DFT results

We ran rVV10 on a sheet of TaTe$_{5}$ (Cmcm, No. 63) (2 layers) and found that its cleavage energy is 0.39 J/m2.
When a (110) slab of V$_{5}$W$_{4}$Cr (P4/mmm, No. 123) (8.5 Å film) is calculated with DFT (PBEsol), the density of states within about 0.2 eV of the Fermi level is 0.946 states/eV per atom.